Calculated properties

compound & space group & system & theory & surface energy [J/m²] \\
\hline
(11$\bar{2}$1)-oriented ZrTc$_2$ surface & #194 & - & r2SCAN & 2.75 \\
(11$\bar{1}$)-oriented Sc$_4$ZrV$_{23}$Ge$_{24}$ surface & #5 & - & r2SCAN & 1.78 \\
(11$\bar{2}$3)-oriented Ti$_2$MnFe$_3$ surface & #194 & - & r2SCAN & 2.51 \\
Lu$_2$Ge$_2$O$_7$ (lutetium digermanate) & #12 & (132) facet & r2SCAN & 1.24 \\